heavily doped ZnSe (F-43m) with 1.56% substitution of Se by As ([As] = 3.4×10²⁰ cm⁻³), periodic neutral impurities, r2SCAN lattice of the undoped host, spin-orbit coupling neglected / LAK on r2SCAN geometries (remark: not checked against measurements; its carriers are neither clearly free nor bound) / CBM energy of the doped crystal relative to the pristine CBM, after alignment at the host cores 0.035 eV / Bloch spectral weight of the CB edge 99 % / CBM weight on As 0.6 % / exchange splitting of the conduction band minimum (minority minus majority spin) 0.003 eV
cubic BN (F-43m) with Mg on 3.12% of the B sites (2.7×10²¹ cm⁻³), periodic array of neutral dopants, at the undoped r2SCAN lattice, no spin-orbit coupling / LAK on r2SCAN geometries (remark: not checked against measurements; its carriers are neither clearly free nor bound) / CBM energy of the doped crystal relative to the pristine CBM, after alignment at the host cores 0.016 eV / Bloch spectral weight of the CB edge 97 % / CBM weight on Mg 2.1 % / exchange splitting of the conduction band minimum (minority minus majority spin) 0.001 eV